First-principles data

## ZnNi8Si2 (Immm), (010)-oriented surface, 9.3 Å film
rMS-RPBEl results
workfunction: 4.8 eV

## Ca2MgPd2 (Immm), (010) surface, 11.7 Å film
r2SCAN+rVV10 results
workfunction: 3.3 eV

## Zr5Ru (C2/m), (100) surface, 5.1 Å film
r2SCAN results
workfunction: 3.5 eV

## ordered Ba0.75Ca0.25 (P-6m2), (11-20)-oriented surface, 6.3 Å film
r2SCAN results
remark: doubtful: a label or description may not fit the structure that was computed
workfunction: 2.4 eV

## Mo2W2Ta3 (P-1), (010)-oriented surface, 6.0 Å film
r2SCAN+SOC results
remark: doubtful: a label or description may not fit the structure that was computed
workfunction: 4.4 eV

## Rh2FeTi3 (P4/mmm), (110)-oriented surface, 8.2 Å film
HSE06 results
workfunction: 4.4 eV

## OsK2RbO4 (I-4m2), (100)-oriented surface, 15.8 Å film
WC results
workfunction: 3.1 eV

## PdSrSi3 (I4mm), (100)-oriented surface, 10.7 Å film
PBEsol results
workfunction: 3.8 eV

## NiSrSi (P2_13), (110)-oriented surface, 8.8 Å film
HSE06 results
workfunction: 2.4 eV

## IrPt (P4/nmm), (100) surface, 8.2 Å film
vdW-DF3-opt2 results
workfunction: 5.5 eV

## AgS2 (Pa-3), (001)-oriented surface, 15.3 Å film
LDA results
workfunction: 5.4 eV

## In3Sb2 (P-3m1), (10-10)-oriented surface, 12.7 Å film
MGGAC results
workfunction: 4.5 eV

## ordered Ta1.5Nb1.5Pt (R32), (10-10)-oriented surface, 6.3 Å film
HSE06 results
workfunction: 4.0 eV

## Zn2PdTi (F-43m), (110)-oriented surface, 8.6 Å film
HSE06 results
workfunction: 4.4 eV

## SnO2, point defect In_Sn in a sheet, 1 in 12
r2SCAN results
workfunction: 8.5 eV

## BaMgAuZn (R3m), (11-20) surface, 4.7 Å film
PBEsol results
workfunction: 2.5 eV

## IrTi3 (Fm-3m), (110)-oriented surface, 8.8 Å film
r2SCAN+SOC results
workfunction: 4.3 eV

## Cr2V (Cmcm), (010)-oriented surface, 18.2 Å film
PBEsol results
workfunction: 4.9 eV

## CuUSb2 (P4/nmm), (100)-oriented surface, 6.4 Å film
rMS-RPBEl results
workfunction: 3.8 eV

## CoCu2Al (C2/m), (010) surface, 8.1 Å film
BEEF-vdW results
workfunction: 4.2 eV

## Zr5Se4 (I4/m), (110)-oriented surface, 14.6 Å film
BEEF-vdW results
workfunction: 3.7 eV

## Ga4V2Ca (I4/mmm), (101)-oriented surface, 8.1 Å film
PBEsol results
workfunction: 4.6 eV

## NiRu3Mo2 (P3m1), (11-20)-oriented surface, 8.1 Å film
HSE12s results
workfunction: 4.2 eV

## AlRh3 (I4/mmm), (100)-oriented surface, 5.7 Å film
PBEsol results
workfunction: 5.0 eV